Simulation summary

Within RPA+ on r2SCAN's orbitals, O vacancy hopping in ZnO (wurtzite, charge state +2) (remark: not checked against measurements) is found to have a migration barrier for a second-nearest-neighbor hop of 3.24 Å of 1.31 eV.

Zn diffusing interstitially in Al2O3 (θ-phase, charge state +2) was studied in RPA+ on r2SCAN's orbitals (remark: this method missed its lab check), where its migration barrier along [0 1 0] equals 0.92 eV.

Within HSE06, Li diffusing interstitially in GaP (zinc-blende, charge state +1) is found to have an activation energy for 3D migration of 0.65 eV.

Pd migration by the interstitial mechanism in BN (F-43m) (zinc-blende, charge +2, unpaired electrons: 2) was studied in HSE06 (remark: If the spin changes on the way, to 0 unpaired electrons, the barrier in r2SCAN could be as low as 2.29 eV; In HSE06 the form with 0 unpaired electrons is 0.10 eV lower, and its own barrier is 2.36 eV), where its migration barrier for 3D diffusion equals 2.41 eV.

Al diffusing interstitially in Y2O3 (bixbyite, charge state +1) was studied in CCSD(T) embedded in RPA+ (remark: this method missed its lab check), where its activation energy for 3D migration equals 0.90 eV.

Within RPA+ on HSE06's orbitals, Co diffusing interstitially in ZrO2 (monoclinic, charge state +3, unpaired electrons: 2) (remark: If the spin changes on the way, to 4 unpaired electrons, the barrier in r2SCAN could be as low as 2.93 eV; this method missed its lab check) is found to have a migration energy within the (1 0 0) plane of 3.08 eV.

Within RPA+ on r2SCAN's orbitals, Hf migration by the interstitial mechanism in InGaAs2 (ordered zinc-blende, charge +2) is found to have a migration energy within the (0 0 1) plane of 1.09 eV.

Within HSE06, Ag diffusing interstitially in tetragonal TiO2 (P42/mnm) (rutile, charge state +1) is found to have a migration barrier along [0 0 1] of 0.58 eV.